DFT results

formula & space group & case & method & result \\
\hline
Ta$_{3}$C$_{2}$ & P$\bar{3}$m1, trigonal & - & PBEsol & DOS within ~0.2 eV of E$_{F}$ 0.529 states/eV per atom; intraband plasma frequency ω$_{p}$ (isotropic average) 4.318 eV; in-plane Drude plasma frequency 4.659 eV; free-carrier plasma energy in the c direction 3.541 eV; ρ × λ (directional average) 11.99 10⁻¹⁶ Ω m²; in-plane ρ$_{0}$ × λ (⊥ c) 10.59 10⁻¹⁶ Ω m² \\
TiNbN & P4/nmm, tetragonal & - & WC & DOS within ~0.2 eV of E$_{F}$ 0.521 states/eV per atom \\
Al$_{3}$Zr & P4/mmm, tetragonal & on the lattice of Mg3Zr & r²SCAN-L & DOS within ~0.2 eV of E$_{F}$ 0.798 states/eV per atom; average Fermi velocity 4.169 10⁵ m/s \\
C49 ZrSi$_{2}$ & - & - & HSE06 & DOS within ~0.2 eV of E$_{F}$ 0.196 states/eV per atom \\